[DFT (r2SCAN)] ZrTi2S (space group Cmcm): shear modulus = 86 GPa, Young's modulus = 216 GPa
[r²SCAN+rVV10] Ba3Au2 (space group R-3): shear modulus = 8 GPa, Young's modulus = 22 GPa